{"compound": "Ir-Au-Zn compound Ir₂AuZn₃", "space_group": "P4/mmm, No. 123", "system": "(110) slab, 4.4 Å slab", "method": "HSE06 hybrid DFT", "calculated band gap [eV]": 0.00}